Simulation summary

r2SCAN+rVV10 gives amorphous Ta0.31Te0.69O2.155 (remark: a learned potential made the glass) a harmonic heat capacity (100 K) of 0.161 J/(g K), a harmonic heat capacity (150 K) of 0.226 J/(g K), a harmonic heat capacity (200 K) of 0.275 J/(g K), a harmonic heat capacity (250 K) of 0.312 J/(g K), a harmonic heat capacity (300 K) of 0.339 J/(g K) and a harmonic heat capacity (400 K) of 0.374 J/(g K).